PBEsol predicts that a neutral vacant Bi site (Va_Bi) in SrAuBi (P63mc) (24-atom simulation cell) (remark: doubtful: the moment doesn't fit the electron count, so bands are partly filled on this k-mesh) has a net spin magnetic moment per cell of 0.550 Bohr magnetons and a largest single-site spin moment (m_max) of 0.028 Bohr magnetons.

HSE06 predicts that ScAg3As2O8 (C2/m) has a theoretical largest gap near EF of 2.732 eV and a theoretical energy of the lowest unoccupied state relative to the highest occupied state of 2.732 eV.